Calculated properties

optB88-vdW//r2SCAN+rVV10 predicts that the reaction [I]* + HfCp(NMe2)3 → NMe2* + [I]Hf(C5H5)(NMe2)2 (HfCp(NMe2)3 = (cyclopentadienyl)tris(dimethylamido)hafnium) at a full inhibitor layer of iodoethane (bound by EtI → C2H5* + I*; 1.7 per nm²), less one molecule per cell, on a-HfO2 slab with 6.7 surface OH per nm² (1.19 nm² cell) (remark: not checked against measurements; in the adsorbed product the ligand only bridges to the surface; one patch of a glass that a learned potential made) has a reaction energy before product desorption, relative to the separated reactants of -0.30 eV. RPBE//rev-vdW-DF2 predicts that the CHCHCHCH + O → CHCHCHC + OH reaction with all species adsorbed on Ru(0001) (remark: not checked against measurements) has a reaction energy for separately adsorbed reactants and products of 0.32 eV. RPBE//rev-vdW-DF2 gives Cl elimination from cyclo[CH(SiCl3)CHCHCHCH]* to give cyclo[CH(SiCl2)CHCHCHCH]* + Cl* on the Si-terminated (011) face of RhSi in the MnP structure (b < a < c) (remark: not checked against measurements) a reaction energy for separately adsorbed reactants and products of -0.87 eV. optB88-vdW//r2SCAN+rVV10 predicts that the reaction O-H* + Hf(OiPr)4 → O-Hf(OiPr)3* + iPrOH (Hf(OiPr)4 = tetraisopropoxohafnium) on methylated amorphous SiO2 (a model of SiOCH), with 2.8 Si-CH3 and 1.4 OH per nm² (1.45 nm² cell) (remark: not checked against measurements; one patch of a glass that a learned potential made; the slab may have a lower form) has a reaction energy before product desorption, relative to the separated reactants of -2.07 eV, a ΔE, separated reactants → separated products of -0.98 eV and a ΔE_des (gaseous product) of 1.09 eV. optB88-vdW//rev-vdW-DF2 predicts that the reaction MoCl4* + Si* → MoCl3* + SiCl* on Si-terminated hexagonal MoSi2(10-11) (remark: this method puts whole depositions too far uphill; the surface itself rearranges) has a reaction energy for separately adsorbed reactants and products of -0.88 eV. HSE06-D3(BJ)//r2SCAN+rVV10 predicts that the reaction NH2* + HexSH → C6H13S* + NH3 (HexSH = hexanethiol) on amorphous Si3N4 film surface with NH2 and NH site densities of 4.3 and 4.3 nm⁻², respectively (1.16 nm² cell) (remark: not checked against measurements; its edge-sharing tetrahedra may be unusually reactive; one patch of a glass that a learned potential made; the slab has a lower form) has a ΔE, separated reactants → separated products of -0.55 eV. r2SCAN+rVV10 predicts that the etch step *OH + *OH → *O + H2O(g) (H2O forming from OH and a neighbouring OH; once the site has reacted with 2 HBr) on clean TiO2(110) (rutile) (1.15 nm² cell) (remark: not checked against measurements; other bonds change too; sensitive to the slab's thickness; the initial surface may have a lower form) has a reaction energy to the separated products, at the best site found of 1.70 eV. RPBE//rev-vdW-DF2 predicts that the reaction SiICH3* → CH3* + SiI* on Si-terminated Mo3Si(110) (remark: not checked against measurements) has a reaction energy for separately adsorbed reactants and products of 0.17 eV. r2SCAN+rVV10//rev-vdW-DF2 predicts that the reaction Ru(Me-amd)(CO)2* → Ru(Me-amd)(CO)* + CO* on Ru/Si-terminated CsCl-type RuSi(110) (Me-amd: N,N'-dimethylacetamidinate) (remark: this method puts whole depositions too far uphill) has a reaction energy for separately adsorbed reactants and products of -0.14 eV. r2SCAN+rVV10//rev-vdW-DF2 predicts that the reaction Ir(Me-amd)* → Ir(CH3NC(CH3)NCH2)* + H* on Ir(111) (Me-amd: N,N'-dimethylacetamidinate) (remark: this method puts whole depositions too far uphill) has a reaction energy for separately adsorbed reactants and products of -0.35 eV. r2SCAN+rVV10//rev-vdW-DF2 gives HBr(ads) → Br(ads) + H(ads) on Mo(110) with 3.6 Br atoms per nm² preadsorbed (1.12 nm² cell) (remark: not checked against measurements) a reaction energy for separately adsorbed reactants and products of -2.54 eV. r2SCAN+rVV10 predicts that the reaction O-H* + Hf(MeCp)2Me(OMe) → O-Hf(MeCp)2Me* + MeOH (Hf(MeCp)2Me(OMe) = methoxo(methyl)bis(methylcyclopentadienyl)hafnium) on hydroxylated monoclinic ZrO2(-111) with 4.5 bridging OH nm⁻² (1.33 nm² cell) (remark: not checked against measurements) has a reaction energy before product desorption, relative to the separated reactants of -1.78 eV, a ΔE, separated reactants → separated products of -0.94 eV and a ΔE_des (gaseous product) of 0.84 eV. r2SCAN+rVV10//rev-vdW-DF2 predicts that the reaction Al(CH3CH(CH2)CH3)(CH3)* → Al(CH3)* + CH3CH(CH2)CH3* on Al-terminated γ-TiAl(110) (remark: this method puts whole depositions too far uphill; the slab's lower magnetic state isn't used) has a reaction energy for separately adsorbed reactants and products of 0.01 eV. r2SCAN+rVV10//rev-vdW-DF2 gives the reaction iPr-dad* → 2 CH3CH(CH3)NCH* on Si-terminated CoSi2(111) (iPr-dad: 1,4-diisopropyl-1,4-diazabutadiene) (remark: not checked against measurements) a reaction energy for separately adsorbed reactants and products of -0.11 eV. rev-vdW-DF2 gives the elementary step CH3CO* + * → CH3* + CO* on Pt(111) (remark: not checked against measurements) a reaction energy for separately adsorbed reactants and products of -0.53 eV. rev-vdW-DF2//r2SCAN+rVV10 gives the etch step (*Si)2SiF2 → the surface without it + SiF2(g) (SiF2 leaving; once the site has reacted with 1 F2) on (111) surface of silicon with one F atop every top-layer Si atom (1.15 nm² cell) (remark: not checked against measurements; an adsorbed atom starts beneath the surface; other bonds change too) an energy of reaction to the adsorbed products, desorption energy not included of 1.90 eV.